DFT results

Formula & System & Theory & Remark & Result \\
\hline
amorphous 1:2:1 indium-gallium-zinc oxide & O atom (bonded to 1 In and 2 Ga; 3.24 Å from the defect) at an O vacancy (charge 0; the missing O was bonded to 1 In, 1 Ga and 1 Zn; nearest metals Ga at 1.6 Å, Zn at 1.8 Å, In at 2.5 Å, Zn at 3.2 Å and Ga at 3.3 Å) & HSE06 on r2SCAN geometries & such values missed their lab check; a learned potential made the glass & ¹⁷O quadrupolar coupling constant C_Q 6.43 MHz \\
amorphous gallium zinc oxide with an atomic Ga:Zn ratio of 2:1 & O atom (bonded to 3 Ga at 1.81 to 1.94 Å), quenched sample no. 4, free of defects & HSE06 on r2SCAN geometries & such values missed their lab check; a learned potential made the glass & ¹⁷O quadrupolar coupling constant C_Q 5.96 MHz \\
amorphous 2:1:2 indium-gallium-zinc oxide & O atom (bonded to 2 In and 1 Ga; 3.63 Å from the defect) at an O vacancy holding one H (charge -1; as H on metal; the missing O was bonded to 1 In, 1 Ga and 1 Zn; nearest metals Ga at 1.8 Å, Zn at 1.9 Å, Zn at 2.5 Å, In at 2.7 Å and Ga at 3.6 Å) & r²SCAN & such values missed their lab check; a learned potential made the glass; it may ionize in a larger cell; metals trap two of the electrons, and in HSE06 such forms are almost never as stable as charge +1 & ¹⁷O quadrupolar coupling constant C_Q 5.73 MHz; quadrupolar asymmetry parameter η$_{Q}$ 0.28 \\
amorphous In-Ga-Zn oxide (In:Ga:Zn = 5:1:6) & O atom (bonded to 1 In and 2 Zn; 3.80 Å from the defect) at interstitial H (charge +1; as a hydroxyl; nearest metals Zn at 2.4 Å, Zn at 2.4 Å, In at 2.6 Å, Ga at 2.7 Å and In at 2.9 Å) & HSE06 on r2SCAN geometries & such values missed their lab check; a learned potential made the glass & ¹⁷O quadrupolar coupling constant C_Q 5.08 MHz \\
amorphous 2:3:1 indium-gallium-zinc oxide & O atom (bonded to 1 In and 2 Ga; 3.26 Å from the defect) at an O vacancy (charge 0; the missing O was bonded to 2 In and 2 Ga; nearest metals Ga at 1.6 Å, In at 1.8 Å, In at 2.5 Å, Ga at 2.8 Å and Zn at 2.9 Å) & r²SCAN & such values missed their lab check; a learned potential made the glass & ¹⁷O quadrupolar coupling constant C_Q 5.72 MHz; quadrupolar asymmetry parameter η$_{Q}$ 0.40 \\
amorphous indium zinc oxide with an atomic In:Zn ratio of 1:2 & O atom (bonded to 4 Zn; 2.81 Å from the defect) at an O vacancy (charge 0; the missing O was bonded to 3 In and 2 Zn; nearest metals Zn at 1.6 Å, In at 1.9 Å, In at 2.4 Å, Zn at 2.4 Å and In at 2.7 Å) & HSE06 on r2SCAN geometries & such values missed their lab check; a learned potential made the glass; includes a lasting rearrangement of the glass & ¹⁷O quadrupolar coupling constant C_Q -3.12 MHz \\
amorphous 3:1:1 indium-gallium-zinc oxide & O atom (bonded to 2 In and 1 Ga; 3.82 Å from the defect) at an O vacancy with one H 3.6 Å away (charge -1; as H on metal; the missing O was bonded to 2 In and 1 Zn; the metals nearest to the vacant site are In at 1.6 Å, In at 2.1 Å, In at 2.2 Å, Zn at 2.6 Å and Zn at 3.1 Å) & r²SCAN & such values missed their lab check; a learned potential made the glass; it may ionize in a larger cell; metals trap two of the electrons, and in HSE06 such forms are almost never as stable as charge +1 & ¹⁷O quadrupolar coupling constant C_Q 5.43 MHz; quadrupolar asymmetry parameter η$_{Q}$ 0.59 \\
amorphous InGaZnO4 (cooled at 3 K/ps) & O atom (bonded to 2 In and 2 Zn; 3.51 Å from the defect) at an O vacancy (charge 0; the missing O was bonded to 1 In, 1 Ga and 1 Zn; nearest metals Zn at 1.5 Å, In at 1.6 Å, Ga at 2.6 Å, Ga at 3.3 Å and In at 3.7 Å) & r²SCAN & such values missed their lab check; a learned potential made the glass & ¹⁷O quadrupolar coupling constant C_Q 3.11 MHz; quadrupolar asymmetry parameter η$_{Q}$ 0.38 \\